DFT results

Lu3ScS4F4 in I4mm was studied in PBEsol, where its aggregate compressional wave velocity V_P equals 5.285 km/s, its transverse acoustic velocity v_T in polycrystalline form equals 2.922 km/s and its θ_D from elastic constants equals 396.7 K.